Calculated properties

## Sc₂AlN (space group C2/c)
r2SCAN results
D_calc: 3.37 g/cm3
ΔE vs. competing phases: 116 meV per atom
atomization energy per atom: 5.35 eV/atom
electronic DOS g(E_F): 0.33 per eV per atom

## Cs4MgAl3Si4 (space group P-42m)
r2SCAN results
atomic volume: 30.0 Å³/atom

## RuB₂ (space group C2/m)
r2SCAN results
D_calc: 7.58 g/cm3
ΔE vs. competing phases: 32 meV per atom
atomization energy per atom: 6.48 eV/atom
electronic DOS g(E_F): 0.27 per eV per atom
measured: RuB2 (Pmmn): density 7.567 g/cm³ (X-ray)

## wurtzite BeTe (space group P6₃mc), (213̄0) surface
r2SCAN results
γ_surf: 0.41 J m-2

## Ni2IrGa3 (space group P-3m1)
r2SCAN results
formation energy per atom: -0.35 eV/atom

## NaHf3N4 (space group R-3m)
PBEsol results
bulk modulus K: 163 GPa

## CdBeS₂ (space group Pna2₁)
HSE06 results
calculated band gap E_g: 3.63 eV

## Mg₅SeS₄ (space group C2/m)
HSE06+D3 results
calculated band gap E_g: 3.48 eV

## IrPt₂Cu₂ (space group P2₁/m)
PBEsol results
modulus of elasticity in shear: 106 GPa
Young's modulus: 278 GPa

## Fe₂SiB₂ (space group Cmmm), (061) surface
r2SCAN results
γ_surf: 1.44 J m-2

## Ca₂ZrO₄ (space group Pbam)
r2SCAN results
D_calc: 4.22 g/cm3
ΔE vs. competing phases: -7 meV per atom
atomization energy per atom: 6.53 eV/atom

## Zr₃Ti₂Ge₃ (space group P6₃/mcm)
r2SCAN results
formation energy per atom: -0.87 eV/atom